Computed values

compound	functional	luminescence photon energy ħω_em [eV]
Ce center in the {Ca10Y2}[Al3Sc3Mg2](Si12)O48 lattice	ΔSCF with PBEsol	2.318
Ce center in the {Y7Ca5}[Al4Hf4](Al11Si1)O48 lattice	ΔSCF with PBEsol	2.569
Ce center in the {Lu12}[Al8](Al6Ga6)O48 lattice	ΔSCF with PBEsol	2.659
Ce center in the {Lu9Y3}[Al8](Al12)O48 lattice	ΔSCF with PBEsol	2.476